Simulation summary

Compound; Symmetry; System; Functional; Maximum displacement of a host atom from its unrelaxed position [Å]
zincblende SiGe; F-43m; neutral Ge_i center, 54-atom cell; GGA-PBE; 2.381
cadmium zinc tin oxide CdZn3Sn2O8; Imm2; neutral Sn_i center, 28-atom cell; GGA-PBEsol; 1.728
Mo4SSe7; Pm; neutral H_i center, 24-atom cell; r²SCAN+D3(BJ); 0.055
Pb2ScNbO6; Amm2; neutral Cu interstitial, 30-atom cell; GGA-PBEsol; 0.799